[r2SCAN+U] tetragonal MnCr2O6 (P4_2/mnm): mass per unit volume = 5.00 g/cm3, energy relative to the most stable decomposition products = 15 meV per atom, electronic density of states at the Fermi level N(EF) = 0.09 per eV per atom
[r2SCAN+U] Li4FeCr3O8 (C2/m): volume per atom = 8.8 Å3/atom
[r2SCAN meta-GGA] monoclinic BaAs2 (Pc): mass per unit volume = 5.27 g/cm3, energy relative to the most stable decomposition products = -1 meV per atom, E_coh per atom = 3.57 eV atom⁻¹
[DFT (PBE)] tetragonal CaMn2Si2 (I4/mmm): volume per atom = 16.2 Å3/atom
[r2SCAN meta-GGA] V3NiB3 (Cmcm): energy relative to the most stable decomposition products = 21 meV per atom, E_coh per atom = 6.09 eV atom⁻¹, electronic density of states at the Fermi level N(EF) = 0.41 per eV per atom
[r2SCAN+rVV10] trigonal Mn7Cu2Bi8 (P-3m1): net magnetic moment μ = 1.60 μB/atom
[an optimally tuned hybrid (PBE-based, with a spin-orbit correction)] rhombohedral KScSe2 (R-3m): calculated optimally tuned hybrid-functional separation between the lowest direct gap and the fundamental gap = 0.88 eV
[r2SCAN meta-GGA] tetragonal KMgAs (P4/nmm): volume per atom = 26.7 Å3/atom
[HSE06 hybrid DFT] monoclinic sodium zinc orthosilicate (Na2ZnSiO4) (Pc): calculated band gap = 5.06 eV
[r2SCAN+rVV10] Cs2TlGaF6 (Fm-3m): ΔHf = -2.89 eV atom⁻¹
[r2SCAN+rVV10] triclinic Hg2TaF6 (P-1), ISPIN = 1: calculated band gap = 0.59 eV
[r2SCAN+rVV10] rhombohedral Rb3Cr4O12 (R3): largest site-resolved magnetic moment = 2.36 μB, magnetization = 0.00 T, E(lowest non-FM order) − E(FM) = -2 meV per magnetic atom
[HSE06 hybrid DFT] monoclinic tin(II) sulfate (SnSO4) (P2_1/m): calculated band gap = 5.12 eV
[DD-r2SCANH with spin-orbit coupling] monoclinic LiAg3Ti2O6 (C2/m): Eg^dir − Eg (DD-r2SCANH) = 0.06 eV
[r2SCAN meta-GGA] orthorhombic La2FeAs4 (Fmm2): net magnetic moment μ = 0.00 μB/atom
[DFT (PBE)] monoclinic Fe2Hf3Ta2O13 (C2/m): ΔHf = -2.67 eV atom⁻¹